Calculated properties

Within DFT-LDA, Hf3Se2 in I4/mmm is found to have a formation energy of -1.00 eV/atom.

CdBa$_{3}$O$_{4}$ in Cmmm was studied in MACE-MPA-0 (machine-learned potential), where its bulk modulus equals 48 GPa.

Within r2SCAN meta-GGA, Hf4SnPbAs6 in I-42m is found to have a density of states within about 0.4 eV of the Fermi level of 0.386 states/eV per atom.

Within r2SCAN meta-GGA, SrCa2Zn2 in Cmmm is found to have a bulk modulus of 25 GPa.

Mg$_{2}$Si$_{2}$PAs$_{3}$ in C2 was studied in DFT-LDA, where its volume equals 22.2 Å³/atom.

Al$_{2}$CuAgO$_{4}$ in P$\bar{6}$m2 (+1% isotropic strain within the (0001) plane) was studied in r2SCAN meta-GGA, where its energy relative to the unstrained cell equals 2.227 meV/atom and its mean in-plane stress, positive in tension equals 3.693 GPa.

Al$_{2}$Pt$_{2}$LaSc in P$\bar{3}$m1 (P = 12 GPa) was studied in BLYP, where its volume equals 19.1 Å³/atom.

Within rev-vdW-DF2, SnAg$_{2}$Mg in P4/mmm (remark: doubtful) is found to have a mean Fermi velocity of 10.60 10⁵ m/s.

Within MS2, NbVC$_{2}$ in R$\bar{3}$m is found to have a calculated band gap of 0.00 eV.

AlRh in P4/mmm was studied in PBEsol+DMFT, where its calculated band gap equals 0.00 eV.

Bi$_{2}$Ba$_{2}$O$_{2}$S$_{3}$ in C2/m (-0.75% isotropic strain within the (100) plane) was studied in r2SCAN meta-GGA, where its volume equals 24.7 Å³/atom.

SnSi$_{3}$ in Cm was studied in HSE06 hybrid DFT, where its calculated band gap equals 0.84 eV.

Within r2SCAN meta-GGA, Mo$_{2}$LaSi$_{2}$C in P4/mmm ([110] axis strained by +2.4%, remaining dimensions unchanged) is found to have a mean distance to the nearest neighbour of 2.359 Å, a shortest distance from La to its first shell of neighbours of 2.740 Å and a longest distance from La to its first shell of neighbours of 2.740 Å.

Al$_{6}$AgIrTi in P4mm was studied in r2SCAN meta-GGA, where its density of states within about 0.2 eV of the Fermi level equals 0.367 states/eV per atom.

Within AM05, NbK$_{3}$S$_{4}$ in I$\bar{4}$3m is found to have a mean electronic relative permittivity of 3.935, a long-wavelength refractive index (mean over directions) of 1.984 and a birefringence (extraordinary less ordinary index) of 0.000.

InNaK$_{2}$I$_{4}$ in P2/m (under uniaxial strain of +1.5% in the [010] direction) was studied in mBEEF, where its volume equals 43.0 Å³/atom.